Computed values

Task: estimate the r2SCAN result for Cd2Hg2SeTe3 (space group R3m).
Answer: E_f -0.41 eV atom⁻¹

Task: estimate the r2SCAN result for monoclinic La2Si2O7 (space group C2/m).
Answer: electron band mass 0.68 m_0

Task: estimate the PBEsol result for TiMoGe (space group P4/nmm).
Answer: frequency of the lowest Γ-point optical mode (negative values denote imaginary frequencies) 64.73 cm^-1

Q: What does PBEsol give for LaCu2Zn3 (space group P6/mmm)?
A: The mean atomic volume is 16.4 Å³/atom.

Q: What does PET-OMat-S (machine-learned potential) give for orthorhombic SnHfSi2O8 (space group Cmmm)?
A: The mean atomic volume is 10.3 Å³/atom.

Q: What does SevenNet-0 (machine-learned potential) give for rhombohedral CaNiSi2 (space group R3m)?
A: The E_f is -0.59 eV atom⁻¹.

Task: estimate the N12 result for orthorhombic FrCs3Cl4 (space group Cmmm).
Answer: Debye temperature Θ_D from the average sound velocity 123.8 K

Q: What does MS0 give for trigonal Ba3FeNb2O9 (space group P-3m1)?
A: The electronic density of states near the Fermi level (within about 0.4 eV) is 0.177 states/eV per atom, the near-E_F spin polarization is -99.18 % and the largest local spin magnetic moment μ_spin is 3.828 μB.

Task: estimate the r²SCAN+rVV10 result for hcp Rh (P = 4 GPa) (remark: doubtful).
Answer: Fermi velocity averaged over the Fermi surface 4.045 10⁵ m/s

Task: estimate the HLE16 result for SrCa2MgO4 (space group Cmmm).
Answer: average high-frequency dielectric constant 3.282 and directionally averaged long-wavelength refractive index 1.812

Task: estimate the SevenNet-l3i5 (machine-learned potential) result for orthorhombic Ti3MoC3N (space group Amm2).
Answer: frequency of the lowest Γ-point optical mode (negative values denote imaginary frequencies) 117.1 cm^-1

Task: estimate the MACE-MPA-0+D3(BJ) (machine-learned potential) result for orthorhombic Li2SOH2 (space group Pmn2_1) (remark: without LO-TO splitting).
Answer: highest optical phonon frequency at Γ 3632 cm^-1